Calculated properties

Compound & Space group & Case & Functional & Remark & ²⁵Mg isotropic hyperfine coupling constant [MHz] & b(²⁵Mg) = (A∥ − a)/2 [MHz] \\
\hline
B1 magnesia & - & cobalt replacing magnesium, charge 0, spin 3/2, about D2h symmetry, nucleus: Mg with 6 O at 2.09 to 2.10 Å, 4.21 Å from the atom with the most spin, mean of 6 alike & r2SCAN on HSE06 geometries & the isotropic part lacks core polarization & -0.63 & -0.12 \\
alpha-Al2O3 & R-3c & Ga on Al's site next to Mg on Al's site, charge 0, spin 1/2, about C1 symmetry, nucleus: Mg with 6 O at 1.94 to 2.07 Å, part of the defect, 2.02 Å from the atom with the most spin & PBEsol on HSE06 geometries & the isotropic part lacks core polarization & 1.73 & -0.20 \\
4H-silicon carbide & P63mc & magnesium replacing silicon next to phosphorus replacing silicon, 4H polytype, charge +1, spin 1, on the quasi-cubic site of Si and the quasi-cubic site of Si, about C1 symmetry, nucleus: Mg with 4 C at 2.08 to 2.15 Å, part of the defect, 2.15 Å from the atom with the most spin & PBEsol on HSE06 geometries & the isotropic part lacks core polarization & 2.34 & 1.26 \\